Simulation summary

CH2C(CH)CH2 adsorbate on the aluminum-terminated (001) face of θ-CuAl2 by RPBE//rev-vdW-DF2 (remark: the same calculation in rev-vdW-DF2 missed its lab check; the surface itself rearranges) → formation energy (against CH4(g) and H2(g)) 4.47 eV
aqueous-phase hydrolysis of the Si-O linkage by H3O⁺ in the Si(OH)3-OSi(OH)3 cluster representing SiO2, 4 additional explicit water molecules, 1 M etchant, associative mechanism by ωB97M-V/SMD//B3LYP-D4 (remark: this method missed its lab check; probably too high, as the hydronium must stay beside the bond) → gas-phase electronic part of the Gibbs energy barrier at 25 °C -57.3 kJ/mol, continuum solvation part of the Gibbs energy barrier at 25 °C 64.0 kJ/mol, zero-point part of the Gibbs energy barrier at 25 °C 12.9 kJ/mol, thermal enthalpy part of the Gibbs energy barrier at 25 °C -5.7 kJ/mol, entropic (-TΔS) part of the Gibbs energy barrier at 25 °C 67.0 kJ/mol
(001) face of silicon (2×1 structure, rest of the surface covered with H), band of the rock of CH3 bonded to Si (mixed with the wag of SiH2 bonded to C and Ge; Si-C stretch of CH3 bonded to Si; the lower in wavenumber of 2 such; one mode per cell) at the reacting site after the step SiH3CH3(g) → SiH2CH3* + H* (at the two atoms of one dimer (bare Ge and bare Ge)), simulation cell of 2.4 nm² by DFT (PBEsol) (remark: not checked against measurements; the product may have lower forms; rough, from few k-points) → infrared intensity (per cell, summed over both in-plane directions) 22 km/mol
gas-phase reaction Zn(C2H5)(hfac) → ZnH(hfac) + C2H4, hfac: hexafluoroacetylacetonate by transition-state theory on ωB97M-V//PBE0-D3(BJ) with Lindemann falloff (remark: this method missed its lab check on main-group rates) → log10 of the rate constant in s⁻¹ (300 °C, in 100 Pa of N2) -5.7
orthorhombic Ag2BiO3 (Pnna), r2SCAN-optimized geometry with lattice parameters a < b < c by hybrid DFT (HSE06) (remark: its Fermi surface is small, so slight doping could change this greatly) → mean Fermi velocity 4.40 ×10⁵ m/s
atomic Ni adsorbed on Al/Ni-terminated NiAl(110) precovered with 2.4 Ni(Cp) per nm², A = 1.64 nm² by optB88-vdW//rev-vdW-DF2 (remark: the same calculation in rev-vdW-DF2 missed its lab check on clean surfaces; the clean surface's cell may differ in width) → change in adsorption energy from the clean surface (positive if weaker) -0.40 eV
WF(NH2) → WF + NH2 (gas phase) by r²SCAN-D4//ωB97X-D3(BJ) (remark: not checked against measurements; a ground state's spin is unsure) → bond dissociation energy at 0 K 4.01 eV
gaseous CFCl⁻, doublet, anion of: chlorofluoromethylene by ωB97X-D3(BJ) → Hirshfeld charge on the C atom -0.38 e, Hirshfeld charge on the F atom -0.20 e, Hirshfeld charge on the Cl atom -0.41 e, Hirshfeld spin population on the C atom 0.81, Hirshfeld spin population on the F atom 0.11, Hirshfeld spin population on the Cl atom 0.08
monoclinic HfO2, vacancy–Nb complex (Va_O–Nb_Hf), 4-fold Hf-coordinated O site, mean distance 2.20 Å, total magnetic moment 0 μB for q = +1 and 1 μB for q = 0 by DD-r²SCAN → transition level above valence band (+1/0) 4.26 eV, transition level below conduction band (+1/0) 2.32 eV
gas-phase dissociative ionization e⁻ + AlMe(NCO) → AlMe + NCO⁺ + 2 e⁻ by PBE0-D3(BJ)//ωB97X-D3(BJ) (remark: not checked against measurements) → thermochemical threshold energy at 0 K 15.60 eV
polar o-phase of HfO2 (Pca2_1) with Sn substituting 6.25% of the cations and 1.56% of the O sites left vacant without charge compensation, zero pressure, one Hf30Sn2O63 SQS by r²SCAN+rVV10 → volume per cation site 33.18 Å³, mean polar displacement of the anions from their fluorite sites 0.278 Å
the aqueous equilibrium [Co(H2O)6]²⁺ + H2P2O7²⁻ ⇌ [Co(H2P2O7)(H2O)4] + 2 H2O, ligand, in any protonation state: pyrophosphate by ωB97M-V/SMD//B3LYP-D4 with no outer waters (remark: this method missed its lab check; the method's mean absolute error on like measurements is 8.1 log units) → log10 of the binding constant at 25 °C 12.8, standard Gibbs energy of reaction at 25 °C -73.1 kJ/mol
wz-ZnO, (0001) film, biaxial in-plane strain of +3% by DFT (r2SCAN) (remark: the same calculation in r2SCAN+rVV10 missed its lab check) → optical permittivity perpendicular to c 4.41, optical permittivity along c 4.36
the gas-phase dissociation MoO2(OEt) → MoO(OEt) + O by CCSD(T)//ωB97X-D3(BJ) (remark: not checked against measurements; some of this molecule's thresholds have a large triples correction) → bond dissociation energy at 0 K 6.44 eV
amorphous InGaZnO4 (cooled at 270 K/ps), Ga atom (bonded to 5 O at 1.87 to 2.01 Å), defect-free, quenched sample 8 by DFT (r2SCAN) (remark: such values missed their lab check; a learned potential made the glass) → quadrupole coupling C_Q of ⁷¹Ga 13.6 MHz, field-gradient asymmetry η 0.86
aqueous oxidation of the Si-Ge bond of SiH-Ge at a corner of a ten-atom cage cut from silicon and capped with H, as on a (111) face, with Si elsewhere (a cluster model of SiGe) by H2O2, stepwise oxidation mechanism, 3 additional explicit waters, etchant concentration 1 mol/L by ωB97M-V/C-PCM//B3LYP-D4 (remark: this method missed its lab check; in ωB97M-V/SMD it lies below a neighboring minimum, so is no barrier from that side) → Gibbs energy of the first transition state relative to the separated reactants (Si-O forms and 2 H transfers, 25 °C) 106.8 kJ/mol
cubic CoSi2 (Fm-3m), fluorite-type structure, under a constant hydrostatic pressure of 4 GPa, in shear on (001) along [110], other stresses relaxed, stress and strain counted from the hydrostatic state by DFT (PBEsol) → true shear stress (at 1.4% shear strain) 1.39 GPa, true shear stress (at 3.5% shear strain) 3.45 GPa, true shear stress (at 7% shear strain) 6.63 GPa, true shear stress (at 10.5% shear strain) 9.15 GPa
RuH(PF3)(a) → Ru(PF3)(a) + H(a) on the Al-terminated (100) face of RuAl by r²SCAN+rVV10//rev-vdW-DF2 (remark: the same calculation in rev-vdW-DF2 missed its lab check) → activation barrier from the adsorbed reactant 0.85 eV
wurtzite GaN alloyed with Ca and Hf at 16.7% and 16.7% of the cation sites, respectively, zero stress, one Ga32Ca8Hf8N48 SQS supercell, best unconstrained minimum-energy path found for switching 48 f.u. by DFT (PBEsol) (remark: not checked against measurements) → switching barrier 69.5 meV per formula unit
the reaction cyclo[CH2CH2CHCHCH]* → CpH* + H* on Si-terminated C49-TiSi2(021) (axes a < c < b) by RPBE//rev-vdW-DF2 → activation barrier from the adsorbed reactant 0.99 eV
(0001) face of α-quartz (SiO2) carrying 9.7 geminal silanol groups per square nanometre, ordered monolayer of the silanetriol C12H25F3O3Si (O-H* + R-Si(OH)3 → O-Si(OH)2R* + H2O, R = 12,12,12-trifluorododecyl), grafting density 3.25 molecules/nm², 2 per simulation cell by rev-vdW-DF2 (remark: this kind of calculation missed its lab check; such tilts were far too large; the silanes aren't cross-linked) → mean tilt of the tails from the surface normal 53 degrees
one added water molecule (whole or as two hydroxyls) in amorphous Ga-Zn oxide (Ga:Zn = 1:5), at a site beside a void where it rests at charge 0 as two hydroxyls, with O bonded to Ga at 1.83 Å, Zn at 1.89 Å, and O bonded to Zn at 1.97 Å, Zn at 2.07 Å, Fermi level at the conduction band minimum, against water vapour by DFT (r2SCAN) (remark: a learned potential made the glass; not checked against measurements, and a related check on crystals missed; without dispersion; one site in one model; includes a lasting rearrangement of the glass) → formation energy (charge 0) -1.02 eV
bare amorphous Al2O3, reaction SiMe3(NMe2) → SiC4H12N* + CH3* (SiMe3(NMe2) = (dimethylamino)trimethylsilane), 1.11 nm² cell by rev-vdW-DF2//r²SCAN+rVV10 (remark: r2SCAN+rVV10 missed its lab check on barriers; one patch of a glass that a learned potential made) → activation barrier (from the adsorbed state) 1.01 eV, transition-state energy (relative to the separated reactants) -0.76 eV
amorphous In-Ga-Zn oxide (In:Ga:Zn = 5:1:3), O atom (bonded to 1 In, 1 Ga and 1 Zn at 1.84 to 2.18 Å), defect-free, quenched sample 4 by HSE06 on r²SCAN geometries (remark: such values missed their lab check; a learned potential made the glass) → quadrupole coupling C_Q of ¹⁷O 5.67 MHz